Calculations on RbLiIrCl₆ in P312 (on the lattice of CsLiIrCl6) with DFT-LDA yield an average DOS within approximately ±0.2 eV of the Fermi level of 0.848 states/eV per atom, a spin polarization near the Fermi level of -53.22 % and a largest atomic spin magnetic moment of 0.498 Bohr magnetons. Calculations on L12 PdCu₃ in Pm3̄m with WC yield an average DOS within approximately ±0.2 eV of the Fermi level of 0.389 states/eV per atom and a ⟨vF⟩ of 6.829 10⁵ m/s. Calculations on Pb₂SbTe₂Se in Pm with MN15-L yield an average DOS within approximately ±0.4 eV of the Fermi level of 0.261 states/eV per atom. With r2SCAN meta-GGA, we obtain for Co₄PtRh₃ in R3m (at 5 GPa) a magnetic moment of 1.22 μB per atom. With HSE06+D3, we obtain for C₉H₈BrNS in P1̄ a theoretical Eg of 3.02 eV. With r2SCAN meta-GGA, we obtain for RePtS₃Se in P3m1 (on the lattice of TaPtS3Se) a magnetic moment of 0.16 μB per atom. With r2SCAN meta-GGA, we obtain for Mg₃HfTi₂Ag₆ in Cmmm (+2% uniaxial strain along [100]) an average DOS within approximately ±0.4 eV of the Fermi level of 0.575 states/eV per atom, a spin polarization near the Fermi level of 17.43 %, a largest atomic spin magnetic moment of 1.099 Bohr magnetons, a total energy per atom referenced to zero strain of 1.606 meV atom⁻¹ and a stress along the uniaxial loading direction (positive for tension) of 1.538 GPa. With r2SCAN+D3(BJ), we obtain for ZrSn₃Te₈ in Cm an E_f of -0.35 eV atom⁻¹. With BEEF-vdW, we obtain for TaNbMn in Imma (no spin) an average DOS within approximately ±0.4 eV of the Fermi level of 1.062 states/eV per atom. With SevenNet-l3i5 (machine-learned potential), we obtain for CoCu in Pm-3m an average volume per atom of 11.7 Å³ per atom. With HSE12s, we obtain for Y6WO12 in R-3 (-1% uniaxial strain along [0001]) a theoretical Eg of 4.78 eV. Calculations on Li₂V₂Se₃S in P3m1 with PET-OMAD-S (machine-learned potential) yield a lowest zone-center optical phonon frequency (negative if imaginary) of 56.21 cm⁻¹. Calculations on C₁₈H₁₆S₂ in P2₁/c (at 4.5 GPa) with r2SCAN+D3(BJ) yield a lowest zone-center optical phonon frequency (negative if imaginary) of 56.52 cm⁻¹. Calculations on TiAl₇ in Fm3̄m (-1% biaxial strain in the (001) plane) with PET-OMat-S (machine-learned potential) yield a total energy per atom referenced to zero strain of 1.560 meV atom⁻¹ and an average in-plane stress (tensile positive) of -1.522 GPa. Calculations on C₁₄H₆Br₂O₂ in P1̄ with DFT-LDA (remark: doubtful) yield a hole conductivity effective mass (directional harmonic mean) of 3.768 m₀. With DFT (PBEsol), we obtain for RhPtAg₂Al₄ in P4mm an average DOS within approximately ±0.2 eV of the Fermi level of 0.345 states/eV per atom, an arithmetic mean of the Voigt and Reuss shear moduli of 25.12 GPa, a polycrystalline Young's modulus (Hill) of 71.17 GPa, a C11 of 154.0 GPa, a C12 of 151.2 GPa and a C13 of 133.8 GPa. With rSCAN, we obtain for C6H3I2NO3 in P-1 (remark: doubtful: it includes the strain energy of another functional's geometry) an E_f of -0.16 eV atom⁻¹. With HSE06 hybrid DFT, we obtain for Au5Cu in P-62m a theoretical Eg of 0.00 eV. With r2SCAN+D4, we obtain for BiNS₂Cl₆ in Immm a hole conductivity effective mass (directional harmonic mean) of 1.658 m₀. With r2SCAN meta-GGA, we obtain for MgAlInSiO₆ in R3 a conduction-band effective mass of 0.38 m₀. With HSE06 hybrid DFT, we obtain for La₃Ni₂N₆ in I4/mmm an average DOS within approximately ±0.4 eV of the Fermi level of 0.261 states/eV per atom. Calculations on RbFeCl₃ in Pm3̄m (+0.75% uniaxial strain along [001]) with LDA+U (remark: doubtful: the average over energy may be far from the value at the Fermi level itself, and can even change the other way) yield an average DOS within approximately ±0.4 eV of the Fermi level of 0.822 states/eV per atom. Calculations on C₁₆H₁₁ClO in P1 (+2.25% uniaxial strain along [010], other dimensions held) with HISS yield a theoretical Eg of 3.42 eV. With HSE12, we obtain for TiMo₂Al₂ in P4/mbm an average volume per atom of 15.2 Å³ per atom.